| formula | symmetry | system | functional | remark | result |
|---|---|---|---|---|---|
| OH-terminated amorphous SiO2 (4.1 OH nm⁻²) | - | reaction [C2F3O2]* + Ru(tmm)(CO)3 → [C2F3O2]Ru(tmm)(CO)2* + CO (Ru(tmm)(CO)3 = tricarbonyl(trimethylenemethane)ruthenium) at a full inhibitor layer of CF3COOH (bound by CF3COOH + OH* → C2O2F3* + H2O; 3.4 per nm²), supercell area of 1.45 nm² | rev-vdW-DF2//r²SCAN+rVV10 | not checked against measurements; one patch of a glass that a learned potential made; the slab has a lower form | ΔEr for forming the adsorbed products from the non-interacting reactants 0.90 eV; reaction energy between isolated reactants and isolated products 1.23 eV |
| gaseous GaCl2(OtBu)⁺ | - | doublet, cation of: (tert-butoxo)dichlorogallium | ωB97X-D3(BJ) | - | Hirshfeld charge on Ga 0.64 e; charge on each chlorine atom by Hirshfeld partitioning -0.08 e; Hirshfeld charge of the tert-butoxy group 0.52 e; net Hirshfeld spin population at the Ga site 0.01; Hirshfeld atomic spin population of each Cl 0.01; Hirshfeld spin population on the tert-butoxide ligand 0.97 |
| (010) surface of fluorinated β-Ga2O3, 11.6 F atoms/nm² | - | ligand transfer F* + AlCl(CH3)2 → Cl* + AlF(CH3)2, which hands Cl to a top Ga atom (originally bonded to 3 F and 2 O; already with 2 Cl in place of as many F), cell area 1.37 nm² | r²SCAN+rVV10 | this method missed its lab check on barriers; a higher saddle may lie on the way; other bonds change too; the surface is metastable, as it has a lower form | ETS − E_products(ads) 0.31 eV |
| zircon-type hafnium silicate | - | substitutional nitrogen on the oxygen site, charge 0, spin 1/2, about Cs symmetry, nucleus: O with 1 Si at 1.63 Å and 2 Hf at 2.11 to 2.26 Å, 3.04 Å from the atom with the most spin, mean of 2 alike | DD-PBE0 on HSE06 geometries | - | a_iso(¹⁷O) -1.89 MHz; ¹⁷O anisotropic HFCC A_aniso (A∥ = A_iso + 2A_aniso) -1.55 MHz; ¹⁷O CQ -2.77 MHz; Voronoi spin population of the atom 0.009 electrons |
| a stack of α-In2Se3 (fourfold side down), α-In2Se3 (fourfold side down) and α-In2Se3 (fourfold side up) (bottom to top) in AbBcA CbBaC AcBbA stacking | - | sites lettered from the bottom, anions in capitals | rev-vdW-DF2 | not checked against measurements; rough, as the gap is nearly or fully closed | binding energy per interface between layers 16.80 meV/Å²; potential step (top vacuum minus bottom vacuum) -690.6 mV; vertical electric polarisation P_2D (upwards taken as positive) -6.115 pC/m |
| net deposition reaction TaF5 (g) + 13⁄2 Si2H6 (g) -> TaSi2 (s) + 5⁄4 SiF4 (g) + 39⁄4 SiH4 (g) | - | - | CCSD(T) with measured sublimation enthalpies and rev-vdW-DF2's formation energy of the solid | - | ΔHr at 298 K -4.72 eV |
| substitutional N at the O site in low-density amorphous InGaZnO4 (ρ = 4.75 g/cm³) | - | at an O site with original In–O bond lengths of 2.11, 2.14 and 2.26 Å | HSE06 (relaxed in HSE06) | a learned potential made the glass; not checked against measurements, and a related check on crystals missed; one site in one model | trap depth Ec − Et (+1/0) 1.07 eV; trap depth Ec − Et (0/-1) 0.70 eV; trap level Et − Ev (+1/-1) 1.93 eV; trap level Et − Ev (+1/0) 1.75 eV; trap level Et − Ev (0/-1) 2.11 eV |
| aqueous cleavage of the Si-O bond of Si(OH)3-OCH3 (a cluster model of deposited SiO2) by OH⁻ | - | explicit solvation by 3 further H2O, 1 mol dm⁻³ etchant, by an associative mechanism | LC-ωPBE-D3(BJ)/SMD//B3LYP-D4 | this method missed its lab check | relative Gibbs energy of the pre-reactive complex (25 °C, separated reactants as zero) -2.7 kJ mol⁻¹; relative Gibbs energy of TS1 (Si-O formation, 25 °C, separated reactants taken as zero) 46.5 kJ mol⁻¹; ΔG of the adduct intermediate with respect to the separate reactants at 25 °C 11.2 kJ mol⁻¹; ΔG_TS2 relative to the free reactants (Si-O breaking, T = 25 °C) 40.2 kJ mol⁻¹; G(product complex) − G(separated reactants) at 25 °C -6.9 kJ mol⁻¹ |
| Mo(111) with adsorbed BH | - | - | r²SCAN+rVV10//rev-vdW-DF2 | the same calculation in rev-vdW-DF2 missed its lab check | formation energy (reference species: BH3(g), H2(g)) -1.96 eV |
| the gas-phase insertion NbI5 + SiCl2 → Nb(SiCl2I)I4 | - | - | ωB97M-V//ωB97X-D3(BJ) | this method missed its lab check on transition metals' reaction enthalpies; the bond is only partly broken in the product | enthalpy of reaction at 298 K -140.5 kJ mol⁻¹; reaction Gibbs free energy (T = 100 °C, p = 1 bar) -70.5 kJ mol⁻¹; reaction Gibbs free energy (T = 200 °C, p = 1 bar) -51.0 kJ mol⁻¹; reaction Gibbs free energy (T = 300 °C, p = 1 bar) -31.6 kJ mol⁻¹; reaction Gibbs free energy (T = 400 °C, p = 1 bar) -12.2 kJ mol⁻¹ |
| SiCl4/Si(111):F, with each top-layer Si bonded to a single F | - | 0.87 intact molecules per nm² | CCSD(T)-corrected RPA+rSE//r²SCAN+rVV10 | not checked against measurements; an idealized termination | adsorption energy, defined as E(adsorbate/surface) − E(surface) − E(free adsorbate) -0.25 eV |
| the reaction CF2CCHC(CF2)OH* → CF2CCHC(CF2)O* + H* on Al-terminated θ-CuAl2(001) | - | - | harmonic transition-state theory on rev-vdW-DF2 | this method missed its lab check on barriers | log10 of the rate constant of the forward reaction in s⁻¹ at 200 °C 6.1; log10 of the rate constant of the forward reaction in s⁻¹ at 300 °C 7.4; log10 of the rate constant of the forward reaction in s⁻¹ at 400 °C 8.2; base-10 logarithm of the per-site reverse rate constant in s⁻¹ at 300 °C and unit coverages -0.8; log10 of the fraction of gas-phase collisions with the surface that lead to reaction at 300 °C 0.0 |
| RuF4 adsorbed on I-precovered (4.7 nm⁻²) Al-terminated RuAl(100) | - | A = 1.07 nm² | rev-vdW-DF2 | - | nearest-neighbour Ru_ads–Al_surf distance 2.73 angstrom; shortest bond from adsorbate Ru to surface Ru 2.99 angstrom; nearest-neighbour F_ads–Al_surf distance 1.77 angstrom; Ru–F bond distance in the adsorbate 2.08 angstrom |
| cubic aluminum antimonide | - | substitutional tin on the aluminum site | DD-RSH-CAM | a lower state may be missing; a charge may not be stable; this method missed its lab check on levels | 0–0 transition energy for hole capture starting from charge state 0 1.49 eV; lattice reorganization energy λ (h⁺ capture, initial q = 0) 0.15 eV; average phonon energy for hole capture in charge state 0 28 meV; lower bound on the Huang–Rhys factor S for hole capture in charge state 0 5.2; classical barrier ΔEb for non-radiative hole capture in the 0 charge state 3.13 eV; peak emission energy Eem for hole capture at charge 0 (if radiative) 1.35 eV |
| gas-phase reaction MoOI2 → MoOI + I | - | - | a collision-limit estimate on ωB97M-V//PBE0-D3(BJ) with Lindemann falloff | not checked against measurements | decadic logarithm of the maximum rate coefficient in s⁻¹ at 300 °C in 100 Pa of N2 -13.4 |
| YRhSi | No. 62 | r2SCAN cell and atomic positions, with c > a > b | HSE06 | - | ρλ along the a axis at constant λ 34.0 ×10⁻¹⁶ Ω m²; ρλ along the b axis at constant λ 17.0 ×10⁻¹⁶ Ω m²; ρ₀λ product along c (constant mean free path approximation) 30.5 ×10⁻¹⁶ Ω m²; ρ0λ from the directionally averaged conductivity in the constant-mean-free-path approximation 24.8 ×10⁻¹⁶ Ω m² |
| single Sc atom on freestanding pristine graphene | - | - | r²SCAN+rVV10 | not checked against measurements; assumes that the spin changes freely | permeation barrier across the sheet, referenced to the landing site 7.37 eV |
| H-terminated AlN(0001)-(2×2) with N adatoms | - | reaction In(CH3)3(g) + H* → In(CH3)2* + CH4(g) (exchange with a surface group; the molecule's C atom bonds to the surface group's H atom, and the rest of the molecule stays on the surface) at a surface N adatom, surface supercell of 1.00 nm² | ωB97M-V//r²SCAN+rVV10 | not checked against measurements; a higher saddle may lie on the way | barrier height referenced to the adsorbed state 1.62 eV; ΔETS with reactants at infinite separation as reference 0.54 eV; barrier for the back reaction of the adsorbed products 1.62 eV |
| Ge(110) surface with all other surface sites capped by H | - | reaction Br* + H* → HBr(g) (recombinative desorption) at two bonded surface atoms (Ge-Br and Ge-H), surface supercell of 1.36 nm² | HSE06-D3(BJ)//r²SCAN+rVV10 with a CCSD(T) cluster correction | not checked against measurements | overall reaction energy, products separated 2.34 eV; E_rxn, adsorbed final state, no desorption 2.00 eV; desorption energy E_des (gaseous product) 0.34 eV |
| tantalum diboride | No. 191 | substitutional copper on the tantalum site | optB86b-vdW on r²SCAN geometries | not checked against measurements | Cu impurity formation energy, referenced to bulk Cu and bulk Ta 2.12 eV |
| single Cu_Rh defect on a site 2.2 Å under the stepped (211) surface of Rh | - | - | rev-vdW-DF2 | this method missed its lab check on pure metals | substitution energy of Cu for Rh relative to bulk Cu and bulk Rh 0.13 eV; impurity segregation energy, E(this site) − E(same site type 4.5 Å deep) -0.29 eV |
| amorphous indium-zinc oxide (1:3 In:Zn) | - | Zn atom (bonded to 4 O; 3.48 Å from the defect) at interstitial H (charge -1; as H on metal; nearest metals Zn at 1.7 Å, Zn at 1.7 Å, Zn at 2.6 Å, Zn at 2.6 Å and Zn at 2.7 Å) | LAK on r²SCAN geometries | such values missed their lab check; a learned potential made the glass; usually not the lowest form at this charge | ⁶⁷Zn quadrupolar coupling constant C_Q 16.5 MHz |
| Cu | Fm-3m | cleavage through a sheet of interstitial F in the (111) plane, 4.52 F per nm² or 1 per 4 primitive cells of the plane, neutral cell, cut between atomic planes 2.06 Å apart, with F on the relaxed surface after cleaving | r²SCAN | - | Bader charge on F -0.71 e; shortest fluorine-copper distance 2.061 angstrom; signed perpendicular distance Δz of F above the outermost atom of the host 1.42 angstrom |
| (2×1) phase of H-covered Ge(001) | - | neutral C atom on Ge's site, surface supercell of 1.28 nm² | r²SCAN+rVV10 | - | average distance from the carbon atom in the uppermost atomic layer to the host atoms bonded to it 2.05 angstrom; mean C–host bond distance with C in the 2nd atomic layer 2.06 angstrom; mean length of the C atom's bonds to the host (in the third atomic layer (between the dimer rows)) 2.12 Å; mean length of the C atom's bonds to the host (in the third atomic layer (under a dimer row)) 2.06 Å; mean length of the C atom's bonds to the host (in the fourth atomic layer (between the dimer rows)) 2.12 Å; mean length of the C atom's bonds to the host (in the fourth atomic layer (under a dimer row)) 2.08 Å |